DFT results

the reaction AlH<sub>3</sub>(N(CH<sub>3</sub>)<sub>3</sub>)* → AlH<sub>3</sub>* + N(CH<sub>3</sub>)<sub>3</sub>* on Mo(110) carrying 10.7 preadsorbed O per nm² (simulation cell of 1.12 nm² in the surface plane) was studied in RPBE//rev-vdW-DF2 (remark: the layer has a lower arrangement that the search missed; the layer rearranges into a higher form than its reference, and a lower one may exist; only an estimate, as no saddle converged; further bonds break past the saddle), where its E<sub>TS</sub> − E(gas-phase reactant) equals -0.59 eV.